DFT results

alpha-Al2O3 [R-3c], nearest-neighbor La_Al–Zr_Al pair, charge 0, spin 1/2, about C3 symmetry, nucleus: Al with 6 O at 1.84 to 2.01 Å, 3.56 Å from the atom with the most spin, mean of 3 alike | HSE06 (remark: the isotropic part lacks core polarization) | aluminum-27 A-tensor principal value closest to zero: 2.91 MHz | principal ²⁷Al hyperfine coupling of second-largest magnitude: 3.01 MHz | largest-magnitude principal component of A(²⁷Al): 4.59 MHz
2H-AlN, As_Al, charge +1, spin 1/2, about Cs symmetry, nucleus: Al with 4 N at 1.88 to 1.90 Å, 8.01 Å from the atom with the most spin, mean of 2 alike | HSE06 (remark: this charge is never the stable one; rough, as it's sensitive to the k-mesh; the isotropic part lacks core polarization) | aluminum-27 A-tensor principal value closest to zero: 5.51 MHz | principal ²⁷Al hyperfine coupling of second-largest magnitude: 5.52 MHz | largest-magnitude principal component of A(²⁷Al): 6.36 MHz